First-principles data

V6Te3Se (Amm2) was studied in rev-vdW-DF2 (remark: doubtful: it relaxed to a cell whose proportions differ from the given one's by over 8%), where its volume equals 18.6 Å³/atom.

Within r2SCAN+rVV10, Mn substituting for Cr in NaCrSe2 (P-3m1) (1 in 9) is found to have a net spin moment of the cell of 28 μB and a largest spin moment on one atom of 4.085 μB.

Within optPBE-vdW, Y3ScTe8 (C2) is found to have a density of states within about 0.4 eV of the Fermi level of 0.392 states/eV per atom.

PtNi2 (C2/m) was studied in r2SCAN+rVV10, where its density of states within about 0.2 eV of the Fermi level equals 1.173 states/eV per atom, its spin polarisation near the Fermi level equals -73.08 % and its largest spin moment on one atom equals 0.903 μB.

Within HLE17, Sr_Mg in MgVO2 (I41/amd) (substitution level 1/8) is found to have a net spin moment of the cell of 2.021 μB and a largest spin moment on one atom of 2.704 μB.

Within r2SCAN+rVV10, neutral Cl_N in MnN2Cl2 (C2/m) (simulation box of 35 atoms) (remark: not the ground state) is found to have a net spin moment of the cell of 37 μB and a largest spin moment on one atom of 4.572 μB.

InGa2Al2Sb5 (Cm) was studied in HISS, where its calculated band gap equals 1.46 eV.

A (311)-oriented surface of fluorite-type RaF2 (9.5 Å thick film) was studied in r2SCAN, where its surface energy equals 0.72 J/m2.

Within PBEsol, a (11-20)-oriented surface of RuRh2 (P-3m1) (6.7 Å thick film) is found to have a density of states within about 0.2 eV of the Fermi level of 1.532 states/eV per atom.

Ge_Si (6-fold site) in TiTaSi (P31m) (substitution level 1/9) was studied in HSE06 (remark: doubtful: the average over energy may be far from the value at the Fermi level itself, and can even change the other way), where its density of states within about 0.4 eV of the Fermi level equals 0.560 states/eV per atom.

Within SevenNet-0 (machine-learned potential), Ag2GeTe3 (Imm2) is found to have a lowest optical phonon at the zone centre (negative if imaginary) of 23.22 cm⁻¹.

Within HISS, a (100)-oriented surface of CsNaPtAs2 (Cmcm) (6.8 Å thick film) is found to have a calculated smallest direct gap of 1.467 eV.